ωB97M-V//ωB97X-D3(BJ) predicts that the gas-phase ligand exchange Mo(CH2CHCH2)Cp(CO)2 + AlI3 → MoCpI(CO)2 + Al(CH2CHCH2)I2 (remark: not checked against measurements) has a 298 K reaction enthalpy of 117.0 kJ/mol, a ΔG_rxn (100 °C, 1 bar) of 100.7 kJ/mol, a ΔG_rxn (200 °C, 1 bar) of 96.7 kJ/mol, a ΔG_rxn (300 °C, 1 bar) of 92.8 kJ/mol and a ΔG_rxn (400 °C, 1 bar) of 89.0 kJ/mol.

PW6B95-D3(BJ)//ωB97X-D3(BJ) predicts that the gas-phase ligand-exchange reaction ReCl5 + SiH2Cl2 → ReHCl4 + SiHCl3 (remark: not checked against measurements; strong spin-orbit coupling is left out) has a 298 K reaction enthalpy of -28.4 kJ/mol.

PW6B95-D3(BJ)//ωB97X-D3(BJ) predicts that the reaction of Ta(CH3O)(CH3)2Cl2 with CH3OH to form Ta(CH3O)2(CH3)Cl2 and CH4 in the gas phase (remark: the same calculation in ωB97M-V missed its lab check on transition metals' reaction enthalpies) has a 298 K reaction enthalpy of -171.9 kJ/mol.

CCSD(T)//ωB97X-D3(BJ) gives the gas-phase ligand exchange GeH3Cl + BH3 → GeH4 + BH2Cl (remark: not checked against measurements) a 298 K reaction enthalpy of -34.6 kJ/mol.

CCSD(T)//ωB97X-D3(BJ) predicts that gas-phase abstraction from Sn(CH3)4 by NH2 to form Sn(CH2)(CH3)3 and NH3 has a 298 K reaction enthalpy of -19.1 kJ/mol.

ωB97M-V//ωB97X-D3(BJ) gives the gas-phase protolysis SiH2I2 + HBr → SiHBrI2 + H2 a 298 K reaction enthalpy of -71.6 kJ/mol, a ΔG_rxn (100 °C, 1 bar) of -63.2 kJ/mol, a ΔG_rxn (200 °C, 1 bar) of -61.0 kJ/mol, a ΔG_rxn (300 °C, 1 bar) of -58.9 kJ/mol and a ΔG_rxn (400 °C, 1 bar) of -57.0 kJ/mol.

PW6B95-D3(BJ)//ωB97X-D3(BJ) gives the gas-phase silylation MgCp2 + SiH4 → Mg(SiH3)Cp + CpH (remark: not checked against measurements) a 298 K reaction enthalpy of 126.4 kJ/mol.

ωB97M-V//ωB97X-D3(BJ) gives gas-phase abstraction from BCl3 by GeH3 to form BCl2 and GeH3Cl a 298 K reaction enthalpy of 96.9 kJ/mol, a ΔG_rxn (100 °C, 1 bar) of 91.4 kJ/mol, a ΔG_rxn (200 °C, 1 bar) of 90.0 kJ/mol, a ΔG_rxn (300 °C, 1 bar) of 88.7 kJ/mol and a ΔG_rxn (400 °C, 1 bar) of 87.4 kJ/mol.

r2SCAN-D4//ωB97X-D3(BJ) gives the gas-phase reaction Hf(CH3O)(MeCp)2(CH3) + cyclo[OSiH2OSiH2OSiH2] → Hf(OSiH2OSiH2OSiH2CH3)(CH3O)(MeCp)2 (second reactant: a molecular model of a siloxane ring of three Si; surface modeled: silica) (remark: not checked against measurements) a 298 K reaction enthalpy of -105.7 kJ/mol.

r2SCAN-D4//ωB97X-D3(BJ) predicts that the gas-phase insertion SiH(N(CH3)2)3 + GeH2 → CH3N(CH3)Si(GeH3)(N(CH3)2)N(CH3)CH3 has a 298 K reaction enthalpy of -188.7 kJ/mol.

PW6B95-D3(BJ)//ωB97X-D3(BJ) gives the gas-phase ligand-exchange reaction SiHCl(CH3)2 + SiH4 → SiH2ClCH3 + SiH3CH3 (remark: not checked against measurements) a 298 K reaction enthalpy of 10.9 kJ/mol.

ωB97M-V//ωB97X-D3(BJ) predicts that the reaction of SiHCl2F with HF to form SiCl2F2 and H2 in the gas phase has a 298 K reaction enthalpy of -132.4 kJ/mol, a ΔG_rxn (100 °C, 1 bar) of -120.7 kJ/mol, a ΔG_rxn (200 °C, 1 bar) of -117.9 kJ/mol, a ΔG_rxn (300 °C, 1 bar) of -115.2 kJ/mol and a ΔG_rxn (400 °C, 1 bar) of -112.7 kJ/mol.

r2SCAN-D4//ωB97X-D3(BJ) predicts that the gas-phase oxidative addition Ru(dmbd)(CO)2 + GeH4 → RuH(GeH3)(dmbd)(CO)2 (dmbd: 2,3-dimethylbutadiene) (remark: the same calculation in ωB97M-V missed its lab check on transition metals' reaction enthalpies; the bond is only partly broken in the product) has a 298 K reaction enthalpy of -104.4 kJ/mol.

PW6B95-D3(BJ)//ωB97X-D3(BJ) gives the gas-phase abstraction Cu(P(CH3)3)(acac) + O → Cu(CH3C(O)CHC(CH2)O)(P(CH3)3) + OH (acac: acetylacetonate) (remark: the same calculation in ωB97M-V missed its lab check on transition metals' reaction enthalpies) a 298 K reaction enthalpy of -37.7 kJ/mol.

r2SCAN-D4//ωB97X-D3(BJ) gives RhCp(CO)2 + CH3CH2OH → Rh(CH3CH2O)(CO)2 + CpH (gas phase) (remark: the same calculation in ωB97M-V missed its lab check on transition metals' reaction enthalpies) a 298 K reaction enthalpy of 138.4 kJ/mol.

r2SCAN-D4//ωB97X-D3(BJ) predicts that the reaction of BCl3 with (CH3)3CNH2 to form BCl2NHC(CH3)3 and HCl in the gas phase has a 298 K reaction enthalpy of -51.5 kJ/mol.

ωB97M-V//ωB97X-D3(BJ) predicts that the gas-phase ligand exchange MoCp2Cl2 + AlCl3 → MoCpCl3 + AlCpCl2 (remark: not checked against measurements) has a 298 K reaction enthalpy of 105.8 kJ/mol, a ΔG_rxn (100 °C, 1 bar) of 87.4 kJ/mol, a ΔG_rxn (200 °C, 1 bar) of 82.9 kJ/mol, a ΔG_rxn (300 °C, 1 bar) of 78.4 kJ/mol and a ΔG_rxn (400 °C, 1 bar) of 73.9 kJ/mol.

ωB97M-V//ωB97X-D3(BJ) gives the gas-phase insertion GeH4 + SiF2 → GeH3SiHF2 a 298 K reaction enthalpy of -120.4 kJ/mol, a ΔG_rxn (100 °C, 1 bar) of -70.6 kJ/mol, a ΔG_rxn (200 °C, 1 bar) of -57.1 kJ/mol, a ΔG_rxn (300 °C, 1 bar) of -43.8 kJ/mol and a ΔG_rxn (400 °C, 1 bar) of -30.7 kJ/mol.

r2SCAN-D4//ωB97X-D3(BJ) predicts that the reaction of SiHCl3 with HBr to form SiBrCl3 and H2 in the gas phase has a 298 K reaction enthalpy of -72.9 kJ/mol.

CCSD(T)//ωB97X-D3(BJ) gives the gas-phase protolysis Ru(OH)2Cl2 + H2O → Ru(OH)3Cl + HCl (remark: the same calculation in ωB97M-V missed its lab check on transition metals' reaction enthalpies) a 298 K reaction enthalpy of 17.6 kJ/mol.

r2SCAN-D4//ωB97X-D3(BJ) gives the gas-phase ligand exchange TiH2I2 + BH3 → TiH3I + BH2I (remark: not checked against measurements) a 298 K reaction enthalpy of 127.7 kJ/mol.

PBE0-D3(BJ)//ωB97X-D3(BJ) gives the gas-phase abstraction IrH(PF3)4 + Cl → Ir(PF3)4 + HCl (remark: the same calculation in ωB97M-V missed its lab check on transition metals' reaction enthalpies; strong spin-orbit coupling is left out) a 298 K reaction enthalpy of -87.9 kJ/mol.

PBE0-D3(BJ)//ωB97X-D3(BJ) predicts that the gas-phase ligand-exchange reaction BH2Br + AlH3 → BH3 + AlH2Br (remark: not checked against measurements) has a 298 K reaction enthalpy of -69.6 kJ/mol.

r2SCAN-D4//ωB97X-D3(BJ) gives the gas-phase ligand-exchange reaction RuF5 + SiH2I2 → RuF4I + SiH2FI (remark: not checked against measurements) a 298 K reaction enthalpy of -161.3 kJ/mol.

PBE0-D3(BJ)//ωB97X-D3(BJ) predicts that the vapor-phase protolysis CoCl2 + HN(CH3)2 -> Co(N(CH3)2)Cl + HCl (remark: the same calculation in ωB97M-V missed its lab check on transition metals' reaction enthalpies) has a 298 K reaction enthalpy of 74.6 kJ/mol.

ωB97M-V//ωB97X-D3(BJ) predicts that the reaction of Sc(NH2)Cl2 with NH3 to form Sc(NH2)2Cl and HCl in the gas phase (remark: this method missed its lab check on transition metals' reaction enthalpies) has a 298 K reaction enthalpy of 105.7 kJ/mol, a ΔG_rxn (100 °C, 1 bar) of 105.7 kJ/mol, a ΔG_rxn (200 °C, 1 bar) of 105.1 kJ/mol, a ΔG_rxn (300 °C, 1 bar) of 104.3 kJ/mol and a ΔG_rxn (400 °C, 1 bar) of 103.3 kJ/mol.

CCSD(T)//ωB97X-D3(BJ) gives the reaction of TaBr2Cl3 with HCl to form TaBrCl4 and HBr in the gas phase (remark: the same calculation in ωB97M-V missed its lab check on transition metals' reaction enthalpies) a 298 K reaction enthalpy of 0.7 kJ/mol.

r2SCAN-D4//ωB97X-D3(BJ) predicts that the gas-phase ligand exchange Cu(P(CH3)3)Cp + Al(CH3)3 → Cu(P(CH3)3)(CH3) + Al(CH3)2Cp (remark: not checked against measurements) has a 298 K reaction enthalpy of 65.4 kJ/mol.

ωB97M-V//ωB97X-D3(BJ) gives the gas-phase reaction Ir(Me-amd)(CO) + CH4 → IrH(Me-amd)(CH3)(CO) (Me-amd: N,N'-dimethylacetamidinate) (remark: this method missed its lab check on transition metals' reaction enthalpies) a 298 K reaction enthalpy of -95.9 kJ/mol, a ΔG_rxn (100 °C, 1 bar) of -43.5 kJ/mol, a ΔG_rxn (200 °C, 1 bar) of -29.1 kJ/mol, a ΔG_rxn (300 °C, 1 bar) of -15.0 kJ/mol and a ΔG_rxn (400 °C, 1 bar) of -1.0 kJ/mol.

r2SCAN-D4//ωB97X-D3(BJ) gives the gas-phase ligand-exchange reaction MoI4 + SiH3N(CH3)2 → Mo(N(CH3)2)I3 + SiH3I (remark: not checked against measurements) a 298 K reaction enthalpy of -9.0 kJ/mol.

r2SCAN-D4//ωB97X-D3(BJ) predicts that the gas-phase protolysis BBr(OH)2 + H2O → B(OH)3 + HBr has a 298 K reaction enthalpy of -50.3 kJ/mol.

r2SCAN-D4//ωB97X-D3(BJ) gives the formation of CoH(C2H5)I(PF3)3 from CoH(PF3)3 and CH3CH2I by gas-phase oxidative addition (remark: the same calculation in ωB97M-V missed its lab check on transition metals' reaction enthalpies; a species has a lower, rearranged form; the path may end in a higher isomer of the product; a species is a high-lying singlet, not what would really form) a 298 K reaction enthalpy of -126.0 kJ/mol.